First-principles data

chromium(III) tetraphosphate (Cr₂P₄O₁₃) (P2₁/c); r2SCAN+U; K_0 70 GPa
strontium lutetium oxide (SrLu₂O₄) (Cmcm); the study of doping limits (r2SCAN, against HSE06's band edges); E_C − E_F at the n-type doping limit -0.27 eV; VBM-referenced Fermi energy at the hole-doping limit 0.85 eV
Sc₄ZrC₄ (I4/m), (001) surface; r²SCAN; work function Φ 3.83 eV
SrIn₁₄TcO₂₄ (P1̄); r²SCAN; G 62 GPa; Young's modulus 164 GPa
AgCd₁₁Zn₄Te₁₅F (Cm); HSEsol; computed smallest direct gap 1.39 eV; calculated density 5.70 g/cm3; energy relative to competing phases 57 meV per atom
9R-BaRuO3 (R-3m); r²SCAN; K_0 120 GPa
KSiTe₂ (Fmm2); the study of doping limits (r2SCAN, against HSE06's band edges); VBM-referenced Fermi energy at the hole-doping limit 0.48 eV; E_C − E_F at the n-type doping limit 0.77 eV; lesser of the p-type doping limit above E_V and the n-type doping limit below E_C 0.48 eV
RbIr₂B₂ (I4/mmm); r2SCAN+rVV10; computed band gap 0.00 eV